Calculated properties

ordered Mg$_{0.8}$Zn$_{0.2}$Cu (P4/mmm) / DFT-r2SCAN / mean density of states in a window of roughly ±0.4 eV centred on E$_{F}$: 0.271 states/eV per atom
AlIn (Pmma) / DFT-PBEsol / mass per unit volume: 5.531 g/cm^3 / average distance from each atom to its closest neighbor: 3.019 Å / average distance between Al and its 12 nearest neighbours: 3.102 Å / average distance between In and its 12 nearest neighbours: 3.120 Å
tetragonal MgMnNi₂N (P4/mmm, tetragonal) / PBEsol+SOC / magnetization M: 0.54 μ_B/atom
gallium aluminum phosphide (Ga$_{5}$AlP$_{6}$) (Pmm2) / PBE0-1/3 / computed widest gap in the density of states around E$_{F}$: 3.422 eV / computed energy gap between occupied and unoccupied states: 3.422 eV
intermetallic Zr$_{2}$Co$_{2}$Sn (Cmmm), (100) slab, 3.9 Å film / DFT-r2SCAN / mean density of states in a window of roughly ±0.2 eV centred on E$_{F}$: 0.860 states/eV per atom
AuAg6Zn2 (C2/m) / DFT-r2SCAN / shortest interatomic distance: 2.635 Å
HfTa2Nb2C5 (C2/m) / DFT-r2SCAN / a: 10.06 Å / lattice constant b: 4.503 Å / lattice constant c: 7.115 Å / mass per unit volume: 11.45 g/cm^3 / average distance from each atom to its closest neighbor: 2.237 Å / lattice angle β of the conventional cell: 135.0 degrees
Al$_{2}$In$_{3}$N$_{4}$As (R3m), (11-20) slab, 3.5 Å film / DFT-HSE06 (remark: doubtful: it includes the strain energy of another functional's geometry) / surface energy σ: 0.73 J/m^2
AuAgCaSiS$_{4}$ (C2) / WC / computed E$_{gap}$: 0.72 eV
intermetallic Ni$_{2}$ZnAl$_{2}$ (P-3m1), (0001) slab, 14.6 Å film / DFT-PBEsol / surface energy σ: 1.78 J/m^2
Ca2Pd6Sn (P-3m1) / PET-MAD-S 1.6 (machine-learned potential) (remark: without LO-TO splitting) / ω$_{max}$(Γ): 239 cm^-1
Ba2AuCu (Amm2), (010) surface, 4.5 Å film / HSE03 (remark: doubtful: it includes the strain energy of another functional's geometry) / surface energy σ: 0.42 J/m^2
intermetallic LaZnIn (P6$_{3}$mc), Ag substitutional on Zn, 1 in 8 / DFT (LDA) / mean density of states in a window of roughly ±0.4 eV centred on E$_{F}$: 0.586 states/eV per atom
wolframite-type TaScO$_{4}$, H substitutional on O (next to 2 Sc and 1 Ta), 1 in 16 / DFT-HSE06 / ΔE$_{sub}$: 5.75 eV
cubic BaF$_{2}$, (110) slab, 8.7 Å film / DFT-HSE06 / computed min. direct gap: 7.319 eV [measured: bulk BaF2 (fluorite, Fm-3m): smallest direct gap = 11.0 eV (single crystal, Γ15-Γ1 interband transition, above exciton peak, reflection spectra)]
magnesium cadmium tin oxide (MgCd$_{2}$Sn$_{3}$O$_{6}$) (P1) / HSE06+D3(BJ) / computed widest gap in the density of states around E$_{F}$: 2.594 eV / computed energy gap between occupied and unoccupied states: 2.594 eV